We ran r²SCAN on the MnHf10Sb5(101) surface in I422 and found that its work function Φ is 3.60 eV.

We ran r²SCAN on the (110) surface of Fe6CoRh2 in I4/mmm and found that its work function Φ is 4.72 eV.

When the Al2GaIr4(110) surface in I4/mmm is calculated with r²SCAN, the work function Φ is 5.08 eV.

When the AlGa3Au2(104) surface in P4/mmm is calculated with r²SCAN, the work function Φ is 4.37 eV.

When the Zr2TlO2(103) surface in I4/mmm is calculated with r²SCAN, the work function Φ is 3.83 eV.

When the Zn3V3C(100) surface in Fd-3m is calculated with GGA-PBEsol, the work function Φ is 3.67 eV.

We ran r²SCAN on the MoSi(001) surface in P4/nmm and found that its work function Φ is 4.33 eV.

We ran r²SCAN on the ZnIr4Fe2Sc(101) surface in P4/mmm and found that its work function Φ is 4.23 eV.

When the V2NbCaN5(130) surface in Cmcm is calculated with r²SCAN, the work function Φ is 3.37 eV.

When the Co2MnP(110) surface in Fm-3m is calculated with r²SCAN, the work function Φ is 4.49 eV.

When the Fe4ScSi2(100) surface in Pnnm is calculated with r²SCAN, the work function Φ is 3.74 eV.

When the VTiN2(10-14) surface in R-3m is calculated with r²SCAN, the work function Φ is 2.95 eV.

When the SnGaInGe2Te(100) surface in Pmma is calculated with r²SCAN+rVV10, the work function Φ is 4.28 eV.

We ran r²SCAN on the full-Heusler Co2MnAs(111) surface and found that its work function Φ is 4.64 eV.

We ran r²SCAN on a (11-22) slab of CoTe (cobalt(II) telluride) in P63/mmc and found that its work function Φ is 4.69 eV.

We ran r²SCAN on the (11-23) surface of MnGe in P63/mmc and found that its work function Φ is 4.27 eV.